{"compound": "polar orthorhombic (Pca21) HfO2 with Ti on 6.25% of the cation sites", "system": "stress-free, one quasi-random Hf30Ti2O64 cell", "method": "hybrid DFT (HSE06)", "remark": "not checked against measurements", "average ion-clamped dielectric constant ε∞": 4.51}